Computed values

formula, space group, method, DOS near EF (about ±0.4 eV) [states/eV per atom]
ordered Hf0.5Zr0.5In3, No. 129, SOGGA, 0.327